Computed values

hexagonal GaCu2Zr (#194) was studied in SG4, where its near-Fermi-level density of states (DOS, window half-width ≈ 0.2 eV) equals 0.447 states/eV per atom.